{"compound": "Cl5 K2 Sc1", "space_group": "No. 123", "method": "WC", "calculated band-gap energy [eV]": 3.2}